DFT results

Pb3CdTe4 [P-43m] by hybrid DFT (HSE06) → theoretical smallest direct gap 1.313 eV
Al5CoTi2 [P4/mmm], under 4.5 GPa pressure by DFT-PBEsol → density of states within about 0.2 eV of the Fermi level 0.608 states/eV per atom, spin polarisation near the Fermi level -17.81 %, largest spin moment on one atom 0.669 μB, magnetocrystalline anisotropy (positive for an easy axis) 0.001 meV/atom, magnetocrystalline anisotropy per volume (positive for an easy axis) 0.008 MJ/m³, orbital moment of the most magnetic element 0.038 μB
Rb4HfTe4 [I-42m] by DFT (r2SCAN) → mean electron mass 0.76 electron masses
Pt3Ru [Pm-3m] by DFT-PBEsol → volume 14.6 Å³ per atom
InCu6Y6Ge2 [C2/m] by DFT (r2SCAN) → lattice constant a 8.287 Å, lattice constant b 13.43 Å, lattice constant c 5.514 Å, density 6.447 g/cm³, mean distance to the nearest neighbour 2.688 Å, β of the conventional cell 99.57 °
BaCsTeF [P4/nmm] by DFT (r2SCAN) → energy of formation -2.38 eV per atom
In2B2Al3Sb7 [R3m] by DFT-PBEsol → volume 27.4 Å³ per atom
YPd5Al4 [P4/mmm] by rev-vdW-DF2 (remark: doubtful) → density of states within about 0.2 eV of the Fermi level 0.398 states/eV per atom
CoNi5 [Cmmm] by MEAM (force field) → shear modulus (Hill average) 93.20 GPa, Young's modulus (Hill average) 240.8 GPa, Poisson's ratio (Hill average) 0.292, longitudinal speed of sound in a polycrystal 5.972 km/s, transverse speed of sound in a polycrystal 3.237 km/s, elastic Debye temperature 484.1 K
CrMn3Te8 [R-3m] by hybrid DFT (HSE06) → largest spin moment on one atom 3.837 μB
Ni4AgAl5 [P4/mmm] by DFT (r2SCAN) → lattice constant a 2.879 Å, lattice constant c 15.18 Å, density 6.302 g/cm³, mean distance to the nearest neighbour 2.505 Å
TlNO2 [P3121], +2.4% biaxial strain in the (0001) plane by DFT (r2SCAN) → theoretical band gap 1.96 eV
Be2PN3 [Cmc2_1] by PET-OMat-S (machine-learned potential) → lowest optical phonon at the zone centre (negative if imaginary) 305.4 cm⁻¹
Ni3Co4 [I4/mmm] by PBEsol+DMFT → theoretical band gap 0.00 eV
Li3Pt4Mn [Pmmm] by MACE-MPA-0 (machine-learned potential) → energy of formation -0.51 eV per atom
CoCu2I4 [Fmm2], biaxially strained by +2.25% in the (001) plane by DFT (r2SCAN) → lattice constant a 8.748 Å, lattice constant b 8.752 Å, lattice constant c 11.48 Å, density 5.242 g/cm³, mean distance to the nearest neighbour 2.599 Å, shortest distance from Cu to its first shell of neighbours 2.618 Å